* rutile TiO2 with 1 Y for Ti and 1 V for Ti in 16 formula units, lowest arrangement found, stress-free, space group P1: r2SCAN+rVV10 (remark: not checked against measurements; the rutile cell can't hold a distortion that may lower it) mean bond length of Ti 1.951 Å, shortest bond of Ti 1.826 Å, effective coordination number of Ti 5.8, largest displacement of Ti from its ideal site 0.21 Å, mean bond length of V 1.797 Å, shortest bond of V 1.735 Å